First-principles data

We ran r²SCAN on BePo (beryllium polonide) (No. 186) and found that its formation energy is -0.12 eV/atom. When NaTaSe2 (P-6m2) is calculated with r²SCAN+rVV10, the formation energy is -1.09 eV/atom. We ran r²SCAN on PaNiRhGa₂ (No. 129) and found that its formation energy is -0.63 eV/atom. We ran r²SCAN+rVV10 on HgAl₂F₆ (No. 227) and found that its formation energy is -3.39 eV/atom. When Nb₁₄CoB₃₀ (No. 191) is calculated with r²SCAN, the formation energy is -0.70 eV/atom. When Pd₃AgSn₄ (No. 194) is calculated with r²SCAN, the formation energy is -0.34 eV/atom. When famatinite-type In₀.₂₅Ga₀.₇₅N is calculated with r²SCAN+rVV10, the formation energy is -0.54 eV/atom. When MnNi₂Pt₃ (No. 164) is calculated with r²SCAN, the formation energy is -0.31 eV/atom. When SrCuZnGaS₄ (No. 144) is calculated with r²SCAN, the formation energy is -1.16 eV/atom. We ran r²SCAN on Be₃₁InPTe₃₁ (No. 8) and found that its formation energy is -0.45 eV/atom. As measured, Na3As (P63/mmc) has a formation enthalpy of -217.7 kJ/mol. We ran r²SCAN+rVV10 on Na₃As (sodium arsenide) (No. 191) and found that its formation energy is -0.45 eV/atom. We ran HSE06 on Bi₁₂Ta₃ReO₂₈ (No. 1) and found that its formation energy is -1.61 eV/atom. When NaHTeOF6 (P1) is calculated with r²SCAN+rVV10, the formation energy is -2.12 eV/atom. We ran r²SCAN on Ti2CoPd5 (Pmmm) and found that its formation energy is -0.53 eV/atom. When ThCr2Si2-type BaRu₂As₂ is calculated with SCAN, the formation energy is -0.82 eV/atom. When La₅Au₂Bi (No. 140) is calculated with r²SCAN+rVV10, the formation energy is -0.76 eV/atom. When BaNiO₂ (No. 63) is calculated with r²SCAN+rVV10, the formation energy is -2.11 eV/atom. We ran r²SCAN on Th₂SnO₅ (No. 129) and found that its formation energy is -3.47 eV/atom. Measurements on MoS2 (P63/mmc) find a formation enthalpy of -275.31 kJ/mol (298 K). When rhombohedral molybdenum disulphide is calculated with rev-vdW-DF2, the formation energy is -0.96 eV/atom. We ran r²SCAN on ZrW₃Zn (No. 129) and found that its formation energy is -0.07 eV/atom. When RhZr₂Te₆ (No. 166) is calculated with r²SCAN, the formation energy is -0.83 eV/atom. When CsZr2N3 (P-3m1) is calculated with r²SCAN, the formation energy is -1.43 eV/atom. We ran r²SCAN+rVV10 on Mg2HgCdSe4 (I-42m) and found that its formation energy is -0.96 eV/atom. We ran r²SCAN on MgAu2F8 (P21/c) and found that its formation energy is -1.92 eV/atom. We ran r²SCAN+rVV10 on Cs₈(SH)₄(SeH)₃(OH) (No. 6) (spin polarization neglected) and found that its formation energy is -0.98 eV/atom. We ran r²SCAN+rVV10 on In₂SeS₂ (No. 160) and found that its formation energy is -0.72 eV/atom. When Mg₂InN (No. 59) is calculated with r²SCAN, the formation energy is -0.56 eV/atom. As measured, AlF3 (R-3c) has a formation enthalpy of -1504 kJ/mol (298 K). When AlF₃ (aluminium fluoride) (No. 2) is calculated with r²SCAN, the formation energy is -3.84 eV/atom. We ran r²SCANh on PbY₈In₇O₂₄ (No. 2) and found that its formation energy is -2.76 eV/atom. When SrMgVO₅ (No. 19) is calculated with r²SCAN+U, the formation energy is -2.67 eV/atom. We ran r²SCAN on Ti9Ni7Ge8 (Pm) and found that its formation energy is -0.66 eV/atom. We ran r²SCAN on Ba2PtO2 (I4/mmm) and found that its formation energy is -2.18 eV/atom.